First-principles data

With r2SCAN, we obtain for GaAsO4 in I-4, no. 82 a maximum zone-center phonon frequency without the nonanalytic correction of 921 cm-1, a position of the strongest Raman peak between 120 and 400 cm⁻¹ of 399 cm-1, a Raman scattering efficiency of the strongest peak in the 120–400 cm⁻¹ range of 198.2 10⁻⁹ per cm and steradian, a total Raman scattering efficiency in the 120–400 cm⁻¹ range (excluding LO modes) of 241.0 10⁻⁹ per cm and steradian and an area of the most intense Raman band in the 120–400 cm⁻¹ range as a percentage of the full-spectrum area of 62 %. With r2SCAN+rVV10, we obtain for NbO2F in P2_1, no. 4 a maximum zone-center phonon frequency without the nonanalytic correction of 934 cm-1, a position of the strongest Raman peak between 120 and 400 cm⁻¹ of 287 cm-1, a Raman scattering efficiency of the strongest peak in the 120–400 cm⁻¹ range of 76.9 10⁻⁹ per cm and steradian, a total Raman scattering efficiency in the 120–400 cm⁻¹ range (excluding LO modes) of 231.4 10⁻⁹ per cm and steradian and an area of the most intense Raman band in the 120–400 cm⁻¹ range as a percentage of the full-spectrum area of 1 %. With r2SCAN+rVV10, we obtain for RbSbBr6 in C2/c a maximum zone-center phonon frequency without the nonanalytic correction of 240 cm-1, a position of the strongest Raman peak between 120 and 400 cm⁻¹ of 185 cm-1, a Raman scattering efficiency of the strongest peak in the 120–400 cm⁻¹ range of 10628.9 10⁻⁹ per cm and steradian, a total Raman scattering efficiency in the 120–400 cm⁻¹ range (excluding LO modes) of 12311.0 10⁻⁹ per cm and steradian and an area of the most intense Raman band in the 120–400 cm⁻¹ range as a percentage of the full-spectrum area of 67 %. Calculations on InPS4 in I-4, no. 82 with r2SCAN+rVV10 yield a maximum zone-center phonon frequency without the nonanalytic correction of 550 cm-1, a position of the strongest Raman peak between 120 and 400 cm⁻¹ of 273 cm-1, a Raman scattering efficiency of the strongest peak in the 120–400 cm⁻¹ range of 2214.6 10⁻⁹ per cm and steradian, a total Raman scattering efficiency in the 120–400 cm⁻¹ range (excluding LO modes) of 3592.0 10⁻⁹ per cm and steradian and an area of the most intense Raman band in the 120–400 cm⁻¹ range as a percentage of the full-spectrum area of 47 %.